First-principles data

Calculations on an O atom (bonded to 1 In, 1 Ga and 1 Zn at 1.81 to 2.17 Å) in amorphous InGaZnO4 (cooled at 3 K/ps) (defect-free, quenched sample 4) with r²SCAN with semicore states (remark: such values missed their lab check; a learned potential made the glass) yield a nuclear quadrupole coupling constant C_Q of ¹⁷O of 5.70 MHz.